Calculations on Mg$_{2}$RhSn$_{2}$ [C2/m] with DFT (r2SCAN) yield a 44 component of the elastic stiffness tensor in Voigt notation of 12.5 GPa, a 55 component of the elastic stiffness tensor in Voigt notation of 31.3 GPa, a 66 component of the elastic stiffness tensor in Voigt notation of 22.7 GPa, a 15 component of the elastic stiffness tensor in Voigt notation of -0.3 GPa, a 25 component of the elastic stiffness tensor in Voigt notation of 6.2 GPa and a 35 component of the elastic stiffness tensor in Voigt notation of -6.7 GPa.
Calculations on MgNi2O4 [C2/m] with r2SCAN+U yield a 46 component of the elastic stiffness tensor in Voigt notation of 29.4 GPa.